First-principles data

K2InTlI6 (R3, No. 146)
functional: DFT (PBEsol)
softest optical mode frequency at q = 0 (negative if unstable): 27.03 cm^-1
average electronic part of the relative permittivity: 4.907
long-wavelength index of refraction (isotropic average): 2.215

ordered In0.5Al0.5N (Pmn21, No. 31), -1.6% uniaxial strain parallel to [010]
functional: DD-r2SCANH
calculated energy gap: 2.63 eV
experiment: In0.5Al0.5N (alloy, wurtzite, P63mc): optical gap = 2.56 eV (film, sputtered on sapphire, degenerate n-type 10^20-10^21 cm-3, Burstein-Moss shifted)

WPt5 (P-62m), at 6 GPa
functional: DFT-LDA
average volume per atom: 14.5 Å^3/atom

ordered Hf0.5Zr1.5N (Amm2, No. 38)
functional: DFT (PBEsol)
remark: without LO-TO splitting
top zone-centre optical mode: 559 cm^-1

GeS2 (Pna21)
functional: r2SCAN+D3(BJ)
average electronic part of the relative permittivity: 5.467
long-wavelength index of refraction (isotropic average): 2.338
experiment: GeS2 (amorphous): refractive index = 2.1635 (at 532 nm)

L12-ordered Ni3Co
functional: DFT (PBEsol)
average volume per atom: 10.4 Å^3/atom

FrAg4Br5 (Immm, No. 71)
functional: HSE06 hybrid DFT
conduction-band effective mass: 0.27 m0

Al3P2As (Imm2, No. 44)
functional: PET-OMat-S (machine-learned potential)
bulk modulus K: 77 GPa

AgInSTe (Cc, No. 9)
functional: r2SCAN+SOC
calculated E_g^dir: 0.595 eV

cubic perovskite BaMoO3 (Pm-3m, No. 221), -3% uniaxial strain parallel to [111]
functional: PET-OMAD-S (machine-learned potential)
average volume per atom: 12.8 Å^3/atom

Ba2ZnIn (Fm-3m, No. 225)
functional: PET-OMAD-S (machine-learned potential)
remark: without LO-TO splitting
top zone-centre optical mode: 94 cm^-1

ordered Ta1.5Nb0.5Mo (P4/mmm, No. 123)
functional: DFT-LDA
average volume per atom: 16.5 Å^3/atom

Pb7S5Se2 (R-3m, No. 166)
functional: DFT-LDA
remark: doubtful: it includes the strain energy of another functional's geometry
enthalpy of formation: -0.59 eV/atom

Mo2Al3 (C2/m, No. 12)
functional: optB86b-vdW
enthalpy of formation: -0.18 eV/atom

Ta2NbSb (P42/mmc)
functional: DFT-LDA
density of electronic states g(E) within roughly 0.2 eV on either side of the Fermi level: 0.449 states/eV per atom

vanadium disilicide (Fddd, No. 70), biaxial ε_∥ = -1%, (100) plane
functional: r2SCAN meta-GGA
largest V–ligand distance in the first coordination shell: 2.669 Å
ε_⊥ (normal to the (100) plane): 0.348 %

1T-PtS2 (P-3m1), +2.25% shear strain between [1-100] and [0001]
functional: DFT-LDA
remark: doubtful: it relaxed to a cell whose proportions differ from the given one's by over 8%
softest optical mode frequency at q = 0 (negative if unstable): 295.7 cm^-1

Ta4WCr (P4/mmm, No. 123)
functional: DFT-LDA
density of electronic states g(E) within roughly 0.4 eV on either side of the Fermi level: 1.016 states/eV per atom

LaGaSe2 (P21)
functional: r2SCAN meta-GGA
calculated energy gap: 0.96 eV

ordered Mg0.8Hg0.2O (C2/m, No. 12)
functional: PET-MAD-S 1.6 (machine-learned potential)
Hill shear modulus: 71.84 GPa
VRH Young's modulus: 184.5 GPa
isotropic Poisson ratio (VRH): 0.284
polycrystalline P-wave velocity: 6.293 km/s
aggregate shear-wave velocity V_S: 3.457 km/s
elastic Debye temperature θ_D: 525.0 K

LiFeF4 (Cmmm)
functional: r2SCAN+rVV10
directionally averaged hole effective mass (harmonic mean): 1.937 m0
largest atomic spin magnetic moment: 4.112 Bohr magnetons

Sr2CaPt3Si6 (C2/m)
functional: DFT (PBEsol)
density of electronic states g(E) within roughly 0.4 eV on either side of the Fermi level: 0.321 states/eV per atom

Cu2SnTe3 (Imm2, No. 44), biaxial ε_∥ = +1%, (010) plane
functional: PET-OMAD-S (machine-learned potential)
softest optical mode frequency at q = 0 (negative if unstable): 41.18 cm^-1

LaY4LiS8 (I-4, No. 82)
functional: DFT (PBEsol)
average volume per atom: 20.1 Å^3/atom